DFT results

Formula  Space group  System  Functional  Remark  Result
hydroxylated hexagonal La2O3(0001), with 10.0 OH per nm²  -  etch step *La + *OH + HF(g) → *La-F + H2O(g) (HF turning OH into H2O), simulation box with 1.20 nm² in-plane area  rev-vdW-DF2//r2SCAN+rVV10  not checked against measurements; the surface has many forms, and lower ones may exist; the surface is metastable, as it has a lower form  adsorption energy ΔE_ads of the unreacted species (more negative = more strongly bound) -1.03 eV; energy of the separated products relative to the separated reactants -0.70 eV; reaction energy ΔE at the most favourable site found (isolated reactants to isolated products) -0.87 eV; ΔE_rxn from isolated reactants to adsorbed products (before desorption) -1.27 eV
ruthenium  P6_3/mmc, No. 194  substitutional-interstitial W-O pair (W on the Ru site), supercell with 96 lattice sites  r2SCAN  not checked against measurements; the interaction reaches far, so further shells and periodic images may matter; only an order of magnitude, with no vibrational entropy  log₁₀ Keq for the pairing reaction X + Y ⇌ XY at 100 °C (dilute limit, concentrations normalized per host atom) 5.6; log₁₀ Keq for the pairing reaction X + Y ⇌ XY at 400 °C (dilute limit, concentrations normalized per host atom) 3.3
non-crystalline In–Ga–Zn oxide with [In]:[Ga]:[Zn] = 4:1:1  -  O atom (bonded to 2 Ga and 1 Zn; to 2 Ga and 2 Zn without the defect; 2.63 Å from the defect) at an O vacancy (charge +2; the missing O was bonded to 2 In and 1 Ga; nearest metals In at 2.0 Å, Ga at 2.1 Å, In at 2.7 Å, Zn at 3.1 Å and Ga at 3.1 Å)  r2SCAN  not checked against measurements; a learned potential made the glass; without the cell's charged background, about 0.2 eV higher per unit of positive charge; with the core hole its sign may differ  initial-state O 1s core-level binding energy shift relative to the O average in the defect-free film -0.06 eV; initial-state O 1s core-level binding energy shift relative to the same atom in the defect-free structure 0.14 eV
perovskite-structured BaTiO3  -  P4mm phase under (001) epitaxial strain to match LaNiO3  HSE06 on r2SCAN+rVV10 geometries  not checked against measurements  calculated bandgap energy 3.50 eV
a-In-Zn-O (cation ratio In:Zn = 1:3)  -  O atom (neighbours Zn at 1.89 Å (which has 4 O), Zn at 1.94 Å (3 O), In at 2.08 Å (5 O); 2.73 Å from the defect) at an O vacancy with one H 3.0 Å away (charge -1; as H on metal; the missing O was bonded to 1 In and 3 Zn; the metals nearest to the vacant site are Zn at 1.4 Å, Zn at 1.5 Å, In at 2.1 Å, Zn at 2.5 Å and Zn at 3.2 Å)  r2SCAN  such values missed their lab check; a learned potential made the glass; it may ionize in a larger cell; metals trap two of the electrons, and in HSE06 such forms are almost never as stable as charge +1  ¹⁷O quadrupolar coupling constant C_Q 4.50 MHz; electric-field-gradient (EFG) asymmetry η 0.51
monoclinic ZrO2  P21/c  Al on Zr's site next to interstitial H, charge -1, spin 1/2, about C1 symmetry, nucleus: Zr with 7 O at 2.05 to 2.30 Å, 5.79 Å from the atom with the most spin  HSE06  hardly checked against measurements for such a metal; this charge is never the stable one; much of the isotropic part may be the PAW potential's error; the isotropic part is numerically unsure by about 3 MHz; the orbital term is left out, and may be large; the isotropic part lacks core polarization  ⁹¹Zr hyperfine interaction tensor eigenvalue closest to zero -5.28 MHz; ⁹¹Zr principal hyperfine coupling constant of intermediate magnitude -6.27 MHz; ⁹¹Zr hyperfine interaction tensor eigenvalue of greatest magnitude -6.63 MHz
Zr at the Ir(111)/TaN(0001) coincidence interface with Ta-terminated WC-type TaN  -  one solute per 1.02 nm² of interface, lattice-matched at 16:13 surface cells with a 13.9° twist, mismatch strain of 2.7% and 2.7% taken up by TaN  r2SCAN  not checked against measurements; an idealized interface, with no sites tried inside the TaN; the host has moments that may be an artifact; the conductor would break within itself first  solute segregation energy to the free Ir fracture surface relative to a substitutional site in bulk Ir (negative if bound) -0.65 eV
interstitial Cr in a-SiCN:H with 39 at.% H  -  EF − E_VBM = Eg/2  DD-PBE0 on r2SCAN geometries  not checked against measurements; the glass is a bond-switching model; no lower charge was tried  preferred charge state 0.00 e
elementary step SiHCl3* → SiCl3* + H* on the Si-terminated (111) surface of CoSi2 at a preadsorbed Si coverage of 16.1 nm⁻²  -  slab area 1.12 × 10⁻¹⁴ cm² per cell  harmonic transition-state theory on r2SCAN+rVV10//rev-vdW-DF2  the same calculation in rev-vdW-DF2 missed its lab check on clean surfaces' barriers; may be too fast, as any rise to the separated fragments isn't counted  log10 k_fwd (s⁻¹) at 200 °C 6.6; log10 k_fwd (s⁻¹) at 300 °C 7.6; log10 k_fwd (s⁻¹) at 400 °C 8.3; log10 of the reactive uptake coefficient per gas-surface collision at T = 300 °C -5.5
reaction NiCl2* → NiCl* + Cl* on Ni-terminated δ-Ni2Si(100) (axes b < a < c) precovered with 5.7 Cl per nm²  -  slab area 1.05 × 10⁻¹⁴ cm² per cell  r2SCAN+rVV10//rev-vdW-DF2  the same calculation in rev-vdW-DF2 missed its lab check on clean surfaces' barriers; the saddle has no imaginary mode on a rigid slab  ETS relative to the gas-phase reactant -2.43 eV; transition-state energy relative to that on the clean surface, both referenced to the gas phase 1.04 eV
an intermediate of the gas-phase ligand exchange MoH(O)2Br + BH3 → MoH2(O)2 + BH2Br  -  singlet, with both the old and the new bonds  ωB97X-D3(BJ)  -  r(B–Br) for the bond made in the reaction 2.12 Å; MBO(B–Br) for the bond formed during the reaction 0.76
CuAu-I ordered In0.5Ga0.5As  -  V_In-Si_In pair, In and Ga in alternate (001) planes (the real alloy is mostly random), charge -2, atom: As with 1 Si at 2.39 Å and 2 Ga at 2.51 to 2.52 Å, 2.4 Å from the defect  r2SCAN ΔSCF  such values missed their lab check; one k-point can split like atoms by about 0.3 eV  binding-energy shift of the As 3d photoemission peak from its position in the defect-free material -0.50 eV; initial-state As 3d binding-energy shift with respect to the pristine crystal -0.53 eV; final-state relaxation contribution to the As 3d BE shift from the perfect-lattice value 0.03 eV
ClF3 on the bare InP(110) surface  -  molecular adsorption, coverage 0.68 nm⁻²  rev-vdW-DF2//r2SCAN+rVV10  the same calculation in r2SCAN+rVV10 missed its lab check; at best metastable, as a reacted form is lower in r2SCAN+rVV10  adsorption energy (negative if bound) -1.46 eV
α-germanium selenide  Pnma, No. 62  Bi_Se, optimal growth conditions for doping, Bi at -0.42 eV and Se at -0.45 eV on a chemical-potential scale where the pure elements are 0  r2SCAN+rVV10 with HSE06 band edges  the defect may not keep this charge in a larger cell; not checked against measurements  formation energy E_f of the defect with charge +2 for a Fermi level at the top of the valence band 1.91 eV
ferroelectric lithium tantalate  R3c, No. 161  Au_i, μi = μi(pure element) for every species  r2SCAN with HSE06 band edges  a lower state may be missing; the guest may have taken a host atom's site; not checked against measurements  formation energy (EF = Eg/2) 3.73 eV; q minimizing the formation energy E_f(q) at EF = Eg/2 above the VBM 1 e
interstitial H in non-crystalline Ga-Zn oxide of metal ratio Ga:Zn = 1:1  -  simulation cell of 162 atoms, sample ID 4  DD-PBE0 + transition-state theory with r2SCAN prefactors  a learned potential made the glass; the activation energy is too high, to judge by measurements  trap-limited defect diffusivity at 100 °C as log10(D in cm²/s), EF at the CBM, trapping in charge state -1 -25.7; trap-limited defect diffusivity at 200 °C as log10(D in cm²/s), EF at the CBM, trapping in charge state -1 -20.5; trap-limited defect diffusivity at 300 °C as log10(D in cm²/s), EF at the CBM, trapping in charge state -1 -17.1; trap-limited defect diffusivity at 400 °C as log10(D in cm²/s), EF at the CBM, trapping in charge state -1 -14.8